DFT results

formula & space group & method & result \\
\hline
KTaSe3 & P21 & DFT-r2SCAN & formation energy -1.11 eV atom⁻¹ \\
Lu4N2Se3 & C2/m & rev-vdW-DF2 & magnetic moment per atom 0.00 μB/atom \\